## monoclinic ZnAs2 (001), 7.8 Å thick film
HSE results
electron affinity: 3.66 eV

## InAlPSb (11-20) (P3m1), 10.6 Å thick film
HSE results
calculated Eg^dir: 1.627 eV

## RbTlO (010) (C2/m), 11.0 Å thick film
WC results
VBM depth below vacuum: 2.80 eV

## Hf3Cu2Zn3 (P-62m), iron-on-copper substitution, substituted fraction x = 1/6
HSE results
average DOS within approximately ±0.4 eV of the Fermi level: 0.550 states/eV per atom